Calculated properties

We ran PBEsol+SOC on tetragonal EuTa₂O₆ in P4/mmm and found that its density of states within about 0.4 eV of the Fermi level is 0.776 states/eV per atom, its largest spin moment on one atom is 6.426 μB and its largest orbital moment on one atom, in size is 0.519 μB. When the (11-20) hexagonal ScPt₂Zn surface in P6₃/mmc (t_film = 10.6 Å) is calculated with DFT (r2SCAN), the density of states within about 0.2 eV of the Fermi level is 0.451 states/eV per atom. When Nb_Mg in trirutile-type MgBi₂O₆ (site fraction 1/4) is calculated with DFT (r2SCAN) (remark: doubtful), the net spin moment of the cell is 0.000 μB and the largest spin moment on one atom is 0.000 μB. When HfTiMn2Cu8Ga4 in I4/mmm is calculated with GAM (remark: doubtful: it includes the strain energy of another functional's geometry), the energy of mixing from TiMnCu4Ga2 and HfMnCu4Ga2 in the P4/mmm structure is 0.959 meV/atom. We ran r2SCAN+SOC on tetragonal BaAg₄Sb₂ in P4₂/mnm and found that its density of states within about 0.4 eV of the Fermi level is 0.212 states/eV per atom. We ran DFT (r2SCAN) on 1T-Li₂NiO₂ and found that its net magnetic moment is 0.4 μB per atom. When Sn_Al in L21 NbRu₂Al (site fraction 1/8) is calculated with DFT (r2SCAN), the lattice constant a is 6.176 Å, the mean distance from the doped site to its 8 nearest neighbours is 2.718 Å and the change in volume per atom is 1.069 %. We ran MACE-MPA-0 (machine-learned potential) on the (110) tetragonal MoIr surface in P4/mmm (t_film = 3.9 Å) and found that its surface energy is 2.9 J/m².